crystal; space group; system; theory; remark; result; lab value
rhombohedral ZnSiN2; R3m, No. 160; -2.4% biaxial strain in the (0001) plane; PET-OMat-S+D3(BJ) (machine-learned potential); -; lowest optical phonon frequency at Γ (imaginary shown as negative) 150.4 cm⁻¹; -
hexagonal ZrHfN2; P-6m2, No. 187; -3% biaxial strain in the (0001) plane, other dimensions held; rSCAN; -; N(E) within ~0.2 eV of E_F 0.259 states/eV per atom; -
Co3As4O14; P-1; -; r²SCAN; -; largest local magnetic moment (spin contribution) 3.030 Bohr magnetons; -
karrooite (Ti2MgO5); Cmcm, No. 63; +0.5% biaxial strain in the (001) plane; vdW-DF2; -; calculated minimum vertical band gap 2.779 eV; unstrained Ti2MgO5 (pseudobrookite, Cmcm): band gap 3.4 eV
hexagonal ReMoS2Se2; P-6m2, No. 187; -; GGA-PBEsol; doubtful: it includes the strain energy of another functional's geometry; E_form -0.54 eV/atom; -
monoclinic Ni3Mg4; C2/m, No. 12; -; LDA; -; calculated band gap 0.00 eV; -
tetragonal TaLi2PO6; P4/m, No. 83; -; MACE-MPA-0+D3(BJ) (machine-learned potential); -; cell volume per atom 9.6 Å^3/atom; -
orthorhombic GaIn3P4; Pmm2, No. 25; -; GGA-PBEsol; -; harmonic mean of the directional hole effective masses 0.138 m0; -